crystal; functional; remark; reaction energy (each species adsorbed separately) [eV]
surface reaction CH2NC_ads → CH2_ads + CN_ads over W(110); RPBE//rev-vdW-DF2; not checked against measurements; -1.40